DFT results

gaseous WF6(PMe3), name: hexafluoro(trimethylphosphine)tungsten; ωB97X-D3(BJ); shortest distance from the central tungsten atom to a ligand fluorine atom 1.867 Å; longest W–F distance from the central atom to a ligand 1.896 Å; R_W–P 2.577 Å; narrowest F–W–F angle 78 deg; maximum bond angle θ(F-W-F) 150 deg; smallest ∠(F–W–P) 72 deg